Simulation summary

With RPBE, we obtain for a single Ti adatom on 1.5% biaxially tensile-strained Cu(111) (remark: not checked against measurements) an E_d (hopping, easiest direction) of 0.008 eV. Calculations on Cu/Ru(0001) (single adatom, 1 ML H in fcc hollows) with rev-vdW-DF2 (remark: the same calculation in r2SCAN+rVV10 missed its lab check on barriers) yield an E_d (hopping, easiest direction) of 0.255 eV.